Computed values

TiTaPdAl₃ (space group Amm2)
functional: MACE-MPA-0 (machine-learned potential)
mean atomic volume: 16 Å³ per atom

ZrIr₂Cu (space group P4/mmm)
functional: PET-OMat-S (machine-learned potential)
mean atomic volume: 15 Å³ per atom

NbMoSSe₃ (space group P3m1)
functional: HSE06+D3(BJ)
mean atomic volume: 19 Å³ per atom

Fr₂TlInCl₆ (space group Fm3̄m)
functional: r2SCAN
mean atomic volume: 35 Å³ per atom

MgNi₂In (space group P4/mmm)
functional: PBEsol
mean atomic volume: 14 Å³ per atom

Zn3V2O8 (space group Cmce)
functional: r2SCAN
mean atomic volume: 11 Å³ per atom

BaRhAl₂ (space group R3̄m)
functional: AM05
mean atomic volume: 24 Å³ per atom

MnAlSn (space group I4mm)
functional: LDA
mean atomic volume: 15 Å³ per atom

Pd₇Ag (space group Fm3̄m)
functional: EAM (force field)
mean atomic volume: 15 Å³ per atom

Sn₂Te₃ (space group R3̄m)
functional: r2SCAN+rVV10
mean atomic volume: 32 Å³ per atom

Nb₂VFe₃Ir₃Ni₃ (space group P1̄)
functional: SevenNet-l3i5 (machine-learned potential)
mean atomic volume: 13 Å³ per atom

CaNi₂AgZn₂ (space group P3̄m1)
functional: HSE06
mean atomic volume: 17 Å³ per atom